DFT results

1. La2Se3 (P21/m), (010) surface, 10.6 Å film: HISS IP 6.39 eV